the relaxation of a second structure type (r²SCAN) predicts that magnesium germanium phosphide [I-42d] has a computed change of the functional's gap to the α-NaFeO2-type form of -1.73 eV and a change of volume to the α-NaFeO2-type form of -19.6 %.